First-principles data

Within HSE06, Ag6AsPS8 [Pm] is found to have a calculated band gap of 1.82 eV.
Within optB86b-vdW, AlGe2Sb [I-42d] (remark: doubtful: the gap is so narrow that the bands may be crossed or inverted) is found to have a calculated band gap of 0.08 eV.
tetragonal strontium carbide was studied in PBEsol0, where its calculated band gap equals 3.60 eV.
InAlO3 [Cmc2_1] was studied in r²SCAN+D3(BJ), where its calculated band gap equals 3.09 eV.
NaSrSCl [R3m] was studied in RS-DDH, where its calculated band gap equals 5.24 eV.
ordered Mg0.5Cd0.5Cu [Fm-3m] was studied in HISS+SOC, where its calculated band gap equals 0.00 eV.
Rb2CaThTe4 [P2/m] was studied in r2SCAN, where its calculated band gap equals 1.77 eV.
Within r2SCAN, InSnF5 [Immm] (+0.75% biaxial strain in the (001) plane) is found to have a calculated band gap of 2.53 eV.
Within r²SCAN+rVV10, ordered NbS0.75Se1.25 [P3m1] (uniaxial strain ∥ [1-100]: -1.2%) is found to have a calculated band gap of 0.00 eV.
Zr3AlC [Pm-3m] was studied in N12, where its calculated band gap equals 0.00 eV.
Re2NiSn3 [Cmmm] was studied in optPBE-vdW, where its calculated band gap equals 0.00 eV.
Within HSE06, Zn8Sn3GeO16 [Cm] is found to have a calculated band gap of 2.04 eV.
Ca2CdIBr5 [Cm] (uniaxial strain ∥ [010]: -1.2%) was studied in rVV10, where its calculated band gap equals 2.28 eV.
2H-tantalum disulfide [P6_3/mmc] (uniaxial strain ∥ [1-100]: +1.5%) was studied in HSE06+D3(BJ), where its calculated band gap equals 0.00 eV.
MgZn5CdO7 [Cm] was studied in evGW0@r²SCAN, where its calculated band gap equals 2.49 eV.
Within sX-LDA, Al2ZrO5 [Cmcm] (+0.5% biaxial strain in the (001) plane) is found to have a calculated band gap of 6.30 eV.
Within HSE06, MgRh2CuB [P4/mmm] (in the unit cell of MgRh2PtB) is found to have a calculated band gap of 0.00 eV.
Within SOGGA, Mn2Fe2HfZrSi4 [C222] (+1.8% [010]/[001] shear strain) is found to have a calculated band gap of 0.00 eV.
Within LDA, Mg3Zn2O5 [C2/m] (+1.5% biaxial strain in the (010) plane) is found to have a calculated band gap of 2.36 eV.
RhAsTe [P2_13] was studied in DD-RSH-CAM+SOC, where its calculated band gap equals 0.75 eV.
InTl2 [I4/mmm] was studied in HSE06, where its calculated band gap equals 0.00 eV.
Within HISS, LaIrH6 [R-3m] (biaxially strained by +2.4% in the (11-20) plane) is found to have a calculated band gap of 3.82 eV.
Within HSE06, W8AlC3 [P422] is found to have a calculated band gap of 0.00 eV.
CoPt3Si8 [Pm-3m] was studied in HISS, where its calculated band gap equals 0.00 eV.